First-principles data

compound, symmetry, case, method, volume [Å3/atom]
Mg2AgAlSe4, "I-42m, tetragonal", -, hybrid DFT (HSE06), 25.5
BaRh3B2, P6/mmm, -2% biaxial strain in the (0001) plane, optB88-vdW, 14.0
Mg4GeSn, R-3m, -, PET-OMAD-S (machine-learned potential), 23.4
Cu2HgSnS4, "I-42m, tetragonal", "biaxial ε_∥ = +1.5%, (001) plane", BEEF-vdW, 22.8
Ta2W4Mo, "R-3m, rhombohedral", under uniaxial strain of +1.6% in the [0001] direction, DFT (r2SCAN), 16.4
Sc4PdNi2Cu, "R-3m, rhombohedral", "biaxial ε_∥ = -0.5%, (10-10) plane", GAM, 17.4
ScSnO2, "R-3m, rhombohedral", -, DFT (r2SCAN), 14.9
Ga6PAs4Sb, Pmm2, -, PET-OMAD-S (machine-learned potential), 23.1